Relaxed structures from a DFT study of the reaction SiH2Cl2* → SiH2Cl* + Cl* on Si-terminated PtSi(011) (axes b < a < c) precovered with 3.8 CH2CHCH2 per nm²

They can include metastable forms and reference structures, such as a clean host or a free molecule. Learned potentials proposed many of the starting structures, and made any amorphous part.

A slab (C18H30Pt48Si48), relaxed in rev-vdW-DF2 with the first 48 atoms held:
144
Lattice="13.2958 0 0 -5.9615 11.8844 0 0 0 25" pbc="T T F"
Si 6.135 1.099 6
Si 12.101 1.52 6
Si 1.321 4.07 6
Si 7.286 4.491 6
Si -3.494 7.041 6
Si 2.472 7.462 6
Si 4.988 10.012 6
Si -2.342 10.433 6
Pt 3.877 0.831 6.859
Pt 8.06 2.352 6.859
Pt -0.938 3.802 6.859
Pt 3.245 5.323 6.859
Pt 7.544 6.773 6.859
Pt -1.569 8.294 6.859
Pt 2.729 9.744 6.859
Pt 6.912 11.265 6.859
Pt 10.164 0.376 7.21
Pt 1.167 1.826 7.21
Pt 5.35 3.347 7.21
Pt 9.648 4.797 7.21
Pt 0.535 6.318 7.21
Pt 4.834 7.768 7.21
Pt -4.279 9.289 7.21
Pt 0.019 10.739 7.21
Si 7.906 0.108 8.069
Si 10.422 2.658 8.069
Si 3.091 3.079 8.069
Si 5.607 5.629 8.069
Si -1.723 6.051 8.069
Si 0.793 8.601 8.069
Si 6.758 9.022 8.069
Si -4.021 11.572 8.069
Si 4.608 0.151 9.099
Si 7.124 2.701 9.099
Si -0.206 3.122 9.099
Si 2.31 5.672 9.099
Si 8.275 6.093 9.099
Si -2.505 8.643 9.099
Si 3.461 9.065 9.099
Si 5.977 11.615 9.099
Pt 0.567 0.984 9.958
Pt 4.866 2.433 9.958
Pt 9.049 3.955 9.958
Pt 0.051 5.405 9.958
Pt 4.234 6.926 9.958
Pt 8.533 8.376 9.958
Pt -0.58 9.897 9.958
Pt 3.719 11.347 9.958
Pt 5.797 9.38 10.249
Pt 6.936 0.467 10.251
Pt 11.174 1.964 10.254
Pt 2.125 3.443 10.283
Pt 6.365 4.928 10.257
Pt -2.694 6.416 10.274
Pt 1.545 7.895 10.262
Pt -3.259 10.871 10.261
Si 2.849 1.297 11.084
Si 8.914 1.661 11.092
Si -1.966 4.273 11.076
Si 4.121 4.62 11.089
Si 6.525 7.233 11.109
Si -0.694 7.582 11.084
Si 1.714 10.2 11.082
Si 7.805 10.536 11.082
Si -0.415 1.187 12.291
Si 5.496 1.627 12.296
Si 8.03 4.165 12.305
Si 0.708 4.6 12.3
Si 3.208 7.137 12.298
Si 9.169 7.566 12.29
Si -1.611 10.093 12.296
Si 4.367 10.531 12.267
Pt 10.527 0.957 13.002
Pt 5.688 3.953 13.032
Pt 5.199 8.335 12.991
Pt 0.38 11.287 12.994
Pt 1.538 2.394 13.11
Pt -1.222 3.373 13.142
Pt 10.016 5.347 13.068
Pt 0.875 6.908 13.074
Pt -3.931 9.868 13.081
Pt 6.673 10.77 13.14
Pt 3.552 0.395 13.16
Pt 7.791 1.865 13.22
Pt 3.002 4.858 13.184
Pt 7.246 6.348 13.21
Pt -1.824 7.808 13.158
Pt 2.425 9.325 13.194
Si 1.283 0.133 14.132
Si 3.809 2.713 14.117
Si 9.809 3.093 14.078
Si -1.027 5.684 14.132
Si 4.965 6.107 14.119
Si 0.133 9.07 14.113
Si 2.684 11.622 14.084
Si 7.461 8.631 14.163
C 8.045 1.745 15.547
H 7.011 1.929 15.847
C 9.007 2.892 15.803
C 8.534 0.344 15.884
H 12.008 0.344 15.926
C 0.896 0.096 16.012
H 4.39 1.324 16.041
C 4.24 2.418 15.96
H 8.461 3.828 16.011
C -0.869 5.34 16.014
C 4.69 6.37 16
H 2.832 7.548 15.997
C -0.14 9.197 15.999
H -1.266 4.313 16.123
H 1.275 4.832 16.09
H -2.315 9.54 16.085
H 5.208 2.899 16.18
H -5.092 10.893 16.223
C 3.882 7.582 16.312
H -0.168 8.14 16.316
H 9.486 0.319 16.435
C 12.907 0.735 16.42
H 4.196 5.455 16.37
H 5.698 6.432 16.447
H 0.777 9.634 16.433
H 1.813 11.654 16.438
H -1.571 6.021 16.527
C -1.357 9.919 16.463
H 1.753 0.522 16.558
H 2.151 2.668 16.638
H 9.722 2.702 16.621
C 0.5 5.42 16.597
C 3.19 2.883 16.914
C 4.349 8.686 16.908
H 3.704 9.548 17.089
H 5.391 8.77 17.23
C -0.514 1.725 17.31
C -1.352 10.97 17.292
H 11.803 2.135 17.566
H -2.279 11.443 17.621
C 0.83 6.146 17.671
H -0.421 11.38 17.693
H 0.346 2.153 17.831
H 1.853 6.171 18.05
C 3.428 3.542 18.053
H 0.088 6.742 18.21
H 4.445 3.787 18.369
H 2.614 3.855 18.708
